When Te1 Ti2 (space group C2/m) is calculated with DFT-r2SCAN, the formation energy is -0.56 eV/atom.
When hexagonal WSi2(10-10) (space group P6_222) (terminated by a half layer of W, with 2 Si beneath) is calculated with DFT-r2SCAN, the work function is 4.29 eV. In the lab, WSi2 (I4/mmm) shows a work function of 4.62 eV.
When C6H6CuN8O4(10-1) (space group P2_1/c) (OH-terminated, with N beneath) is calculated with r2SCAN+rVV10, the outer atoms move out from slab middle (O) is 0.06 Å and the outer atoms move out from slab middle (H) is 0.29 Å.
When the Au interstitial in beta-Ga2O3 (space group C2/m) is calculated with r2SCAN with HSE06 band edges (remark: further charges may be stable), the transition level above valence band (+3/+1) is 1.11 eV and the transition level below conduction band (+3/+1) is 3.07 eV.